tetragonal barium titanium tantalum oxide Ba2TiTaO6 (P4/mmm) (-2.25% biaxial strain in (001), no Poisson relaxation) was studied in vdW-DF-cx, where its calculated band gap equals 0.00 eV.
Within revTPSS, monoclinic ordered Si2.5Ge0.5C2 (Cm) (+1% uniaxial strain parallel to [100]) is found to have a calculated band gap of 0.00 eV.